At the PBEsol level, a Bi-for-Sc substitution (Bi$_{\mathrm{Sc}}$) (next to 1 C, 1 N and 4 O) in Sc$_{4}$CNO$_{2}$ [I4/mmm] (1/16 substitution) shows an electronic DOS in a window of about ±0.4 eV centered on the Fermi energy of 0.248 states/eV per atom. At the AM05 level, a Si-for-B substitution (Si$_{\mathrm{B}}$) in MgBa$_{2}$B$_{2}$O$_{6}$ [R$\bar{3}$m] (25% Si doping) shows a total magnetization of the cell of 1 Bohr magnetons and a largest atomic spin magnetic moment of 0.066 Bohr magnetons. According to LDA, neutral antisite K on the Rb sublattice in rubidium potassium copper arsenide (Rb2KCu3As2) [R-3m, no. 166] (32-atom cell, from the pure elements) (remark: doubtful: it includes the strain energy of another functional's geometry) has a defect formation energy of -0.06 eV. At the OFR2 level, an As-for-Sn substitution (As$_{\mathrm{Sn}}$) (site 2 of 8) in Sn$_{8}$Ge$_{3}$Si$_{5}$ [Pm] (1/16 substitution) (remark: doubtful: it includes the strain energy of another functional's geometry) shows a substitutional energy of 0.12 eV. According to PET-MAD-S 1.6 (machine-learned potential), Y$_{6}$CSe$_{3}$S$_{2}$ [C2/m] has a formation energy per atom of -1.97 eV per atom. According to MVS, HfCr$_{2}$CaO$_{6}$ [R3] has a largest atomic spin magnetic moment of 2.813 Bohr magnetons. According to LDA, SnTi$_{3}$ [Pm$\bar{3}$m] has an electronic DOS in a window of about ±0.4 eV centered on the Fermi energy of 1.549 states/eV per atom. According to HSE06, Zr substituting for Sc in Sc2Ru3Ni [R-3m] (1 in 8) has an electronic DOS in a window of about ±0.4 eV centered on the Fermi energy of 0.466 states/eV per atom.